La3P2Se in Immm by r²SCAN+rVV10 → real relative permittivity (n² − k²) at 633 nm 8.9, ε_2 at 633 nm 3.1
Dy2MgGe2 in P4/mbm by r2SCAN → real relative permittivity (n² − k²) at 633 nm 12, ε_2 at 633 nm 18
TlRe2Hf3 in P4/mmm by r2SCAN → real relative permittivity (n² − k²) at 633 nm 19, ε_2 at 633 nm 21
Mg3In2Sn4 in C2/m by r2SCAN → real relative permittivity (n² − k²) at 633 nm -34, ε_2 at 633 nm 28
Al2BaSi2 in Cmcm by r2SCAN → real relative permittivity (n² − k²) at 633 nm 21, ε_2 at 633 nm 23
Ag5PtPd2 in Immm by r2SCAN → real relative permittivity (n² − k²) at 633 nm -7.5, ε_2 at 633 nm 15
RhHf3N in Cmcm by r2SCAN → real relative permittivity (n² − k²) at 633 nm -0.12, ε_2 at 633 nm 18
AlLa4 in I4/m by r2SCAN → real relative permittivity (n² − k²) at 633 nm -14, ε_2 at 633 nm 26
SrNbP in P4/nmm by r²SCAN+rVV10 → real relative permittivity (n² − k²) at 633 nm 6.8, ε_2 at 633 nm 10
RhAc2 in R-3m by r²SCAN+rVV10 → real relative permittivity (n² − k²) at 633 nm -0.67, ε_2 at 633 nm 18
Cu3MgSc4 in Pmmm by r2SCAN → real relative permittivity (n² − k²) at 633 nm -1.8, ε_2 at 633 nm 11
CrW2V in P4/mmm by r2SCAN → real relative permittivity (n² − k²) at 633 nm 4.2, ε_2 at 633 nm 25
Y2Au4CdIn in P4/mmm by r2SCAN → real relative permittivity (n² − k²) at 633 nm -15, ε_2 at 633 nm 10
Zn2Ni5La5 in C2/m by r2SCAN → real relative permittivity (n² − k²) at 633 nm 0.26, ε_2 at 633 nm 22
FeCa2O4 in I4/mmm by r²SCAN+U → real relative permittivity (n² − k²) at 633 nm 4.4, ε_2 at 633 nm 0.96
CuPtLa2Ge4 in Amm2 by r2SCAN → real relative permittivity (n² − k²) at 633 nm 0.70, ε_2 at 633 nm 19
Ag3Al4 in R3m by r2SCAN → real relative permittivity (n² − k²) at 633 nm -29, ε_2 at 633 nm 24
PdSrAs in P6_3/mmc by r2SCAN → real relative permittivity (n² − k²) at 633 nm 3.2, ε_2 at 633 nm 11
Sc3O2Se2 in C2/m by r2SCAN → real relative permittivity (n² − k²) at 633 nm 3.1, ε_2 at 633 nm 1.7
Pd3CrH in Pm-3m by r2SCAN → real relative permittivity (n² − k²) at 633 nm -3.8, ε_2 at 633 nm 11
Al2Cu2PdIrTi2 in P-4m2 by r2SCAN → real relative permittivity (n² − k²) at 633 nm -0.24, ε_2 at 633 nm 21
Y3Rh4Zn4 in Immm by r2SCAN → real relative permittivity (n² − k²) at 633 nm -6.7, ε_2 at 633 nm 29
Al4Sr2Ba in Immm by r2SCAN → real relative permittivity (n² − k²) at 633 nm -1.8, ε_2 at 633 nm 9.4
IrBi4 in R-3m by r²SCAN+rVV10 → real relative permittivity (n² − k²) at 633 nm 12, ε_2 at 633 nm 21